Bi4Sb2SeTe8 in P3m1, neutral Se-on-Te antisite (site 6 of 8), 45-atom cell, from the pure elements; r2SCAN+rVV10 (remark: doubtful: it includes the strain energy of another functional's geometry); formation energy: -0.21 eV
Ta5AlSi2 in I4/mcm, neutral interstitial hydrogen atom, 32-atom cell, chemical potentials of the pure elements; r2SCAN; formation energy: -0.48 eV